Computed values

Crystal	Space group	System	Functional	E$_{ads}$ of OH (RPBE) [eV]
ordered Hf$_{0.5}$Zr$_{1.5}$C(0001)	R$\bar{3}$m	slab: large	RPBE	-2.458